Computed values

Q: What does r²SCAN give for a Ti_Si center in β-Si3N4 (P63/m) (charge 0) (remark: such values missed their lab check)?
A: The initial-state N 1s BE shift vs. pristine bulk (2-atom average, 1.9 Å from defect center, 3rd highest value of 3 site types there) is -0.34 eV, the N 1s BE shift vs. defect-free bulk in the initial-state approximation (single atom 1.9 Å from the defect centre, 2nd highest in value of 3 environments at this distance) is -0.22 eV, the initial-state N 1s core-level binding-energy shift relative to the perfect crystal (single atom 1.9 Å from the defect center, highest value among 3 inequivalent sites at that distance) is -0.10 eV, the average initial-state Si 2p core-level shift (CLS, binding-energy scale) from pristine bulk for 2 atoms in the shell 3.0 Å from the defect center, lower in value of the shell's 2 environments is -0.12 eV, the initial-state Si 2p core-level binding energy shift relative to the pristine crystal for an atom 3.0 Å from the defect center (higher value of 2 inequivalent site types at that distance) is -0.02 eV and the initial-state N 1s core-level shift ΔEB with respect to the perfect crystal for the atom at 3.0 Å from the defect centre is 0.25 eV.

Task: estimate the r²SCAN result for a Vac_N center in h-BN (at the measured lattice, charge -1) (remark: such values missed their lab check).
Answer: average initial-state N 1s core-level shift (CLS, binding-energy scale) from pristine bulk for 2 atoms in the shell 2.4 Å from the defect center, lower in value of the shell's 2 environments -1.06 eV, initial-state N 1s core-level binding energy shift relative to the pristine crystal, averaged over 2 atoms at 2.4 Å from the defect center (higher value of 2 inequivalent site types at that distance) -0.77 eV, initial-state contribution to the N 1s XPS binding-energy shift from the pristine crystal, averaged over 2 atoms 2.5 Å from the defect centre -1.09 eV and initial-state contribution to the N 1s XPS binding-energy shift from the pristine crystal, averaged over 2 atoms 3.6 Å from the defect centre -0.68 eV

Q: What does r²SCAN give for Mg on Al's site next to a vacancy of N in wurtzite AlN (P63mc) (charge 0) (remark: such values missed their lab check)?
A: The average initial-state N 1s core-level shift (CLS, binding-energy scale) from pristine bulk for 2 atoms in the shell 2.5 Å from the defect center, lower in value of the shell's 2 environments is -0.66 eV, the initial-state N 1s core-level binding energy shift relative to the pristine crystal for an atom 2.5 Å from the defect center (higher value of 2 inequivalent site types at that distance) is -0.53 eV, the initial-state N 1s core-level shift ΔEB with respect to the perfect crystal for the atom at 2.9 Å from the defect centre is 0.28 eV, the initial-state contribution to the N 1s XPS binding-energy shift from the pristine crystal, averaged over 2 atoms 3.2 Å from the defect centre is 0.21 eV and the initial-state contribution to the N 1s XPS binding-energy shift from the pristine crystal, averaged over 2 atoms 3.7 Å from the defect centre is 0.27 eV.

Q: What does r²SCAN give for a P_N-P_N pair in wurtzite GaN (charge +2) (remark: such values missed their lab check)?
A: The initial-state contribution to the N 1s XPS binding-energy shift from the pristine crystal, averaged over 2 atoms 2.9 Å from the defect centre is 0.54 eV, the initial-state contribution to the N 1s XPS binding-energy shift from the pristine crystal, averaged over 2 atoms 3.1 Å from the defect centre is 0.93 eV, the initial-state contribution to the N 1s XPS binding-energy shift from the pristine crystal, averaged over 2 atoms 3.5 Å from the defect centre is 0.61 eV, the initial-state N 1s core-level shift ΔEB with respect to the perfect crystal for the atom at 3.7 Å from the defect centre is 0.71 eV and the initial-state contribution to the N 1s XPS binding-energy shift from the pristine crystal, averaged over 2 atoms 4.7 Å from the defect centre is 0.95 eV.